First-principles data

Task: estimate the a collision-limit estimate on r2SCAN-D4//PBE0-D3(BJ) result for the gas-phase reaction GaMe2(SiH3) → GaMe(SiH3) + Me (remark: not checked against measurements).
Answer: log10 of an upper bound on the high-pressure rate constant in s⁻¹ (200 °C) -13.5, log10 of an upper bound on the high-pressure rate constant in s⁻¹ (300 °C) -8.0 and log10 of an upper bound on the high-pressure rate constant in s⁻¹ (400 °C) -4.2

Q: What does r2SCAN give for amorphous In-Ga-Zn-O (In:Ga:Zn = 1:3:2) (remark: a learned potential made the glass; not checked against measurements)?
A: The mean electron effective mass is 0.258 m_e.

Q: What does harmonic transition-state theory on r2SCAN+rVV10//rev-vdW-DF2 give for the reaction CH3NH* → CH2NH* + H* on Al-terminated θ-CuAl2(001) (remark: the same calculation in rev-vdW-DF2 missed its lab check on barriers; the barrier may be too low, as DFT didn't follow the whole path)?
A: The log10 of the forward rate constant in s⁻¹ (200 °C) is -3.7, the log10 of the forward rate constant in s⁻¹ (300 °C) is -0.8, the log10 of the forward rate constant in s⁻¹ (400 °C) is 1.3 and the log10 of the backward rate constant in s⁻¹ (300 °C, per site at unit coverages) is -0.2.

Q: What does rev-vdW-DF2 give for CF4/Rh(211)?
A: The longest F-C bond length within the adsorbate is 1.34 Å.

Q: What does PBEsol give for the band of the umbrella of CH3 bonded to Si (one mode per cell) at the reacting site after the step SiH3CH3(g) → SiH2CH3* + H* (at the two atoms of one dimer (bare Ge and bare Ge)) on otherwise H-terminated Si(001)-2×1 (A_cell = 2.4 nm²) (remark: not checked against measurements; the product may have lower forms; rough, from few k-points)?
A: The infrared intensity (per cell, summed over both in-plane directions) is 4.8 km/mol.

Q: What does optB88-vdW//r2SCAN+rVV10 give for MoCl5 adsorbed on a full inhibitor layer of butylsilane (bound by SiH3(nBu) + H* → SiC4H11* + H2; 2.7 per nm²) on amorphous Al2O3 surface bearing 7.2 OH groups per nm² (slab cell with a surface area of 1.11 nm²) (remark: not checked against measurements; one patch of a glass that a learned potential made; the slab has a lower form)?
A: The molecular adsorption energy (negative if bound) is -1.15 eV.

Task: estimate the r2SCAN ΔSCF result for an In atom (neighbours O at 2.09, 2.11, 2.19, 2.23 and 2.36 Å; nearest metal Ga at 2.90 Å; 2.26 Å from the defect) at an O vacancy (charge +2; the missing O was bonded to 1 In, 1 Ga and 2 Zn; nearest metals In at 2.3 Å, Zn at 2.4 Å, Zn at 2.5 Å, Ga at 2.8 Å and Zn at 3.4 Å) in reduced-density amorphous InGaZnO4 (ρ = 5.24 g cm⁻³) (remark: not checked against measurements; a learned potential made the glass; without the cell's charged background, about 0.2 eV higher per unit of positive charge).
Answer: core-level In 3d binding-energy shift (relative to its element's mean in the defect-free film) 0.85 eV

Q: What does r2SCAN give for a Zn atom (bonded to 4 O; 3.59 Å from the defect) at an O vacancy holding two H (charge 0; as two H on metals; the missing O was bonded to 1 Ga and 3 Zn; nearest metals Zn at 2.0 Å, Zn at 2.1 Å, Ga at 2.6 Å, Zn at 2.8 Å and Zn at 3.3 Å) in amorphous In-Ga-Zn-O (In:Ga:Zn = 1:3:6) (remark: not checked against measurements; a learned potential made the glass; with the core hole its sign may differ)?
A: The initial-state Zn 1s binding-energy shift (relative to its element's mean in the defect-free film) is -0.28 eV and the initial-state Zn 1s binding-energy shift (relative to the same atom without the defect) is -0.11 eV.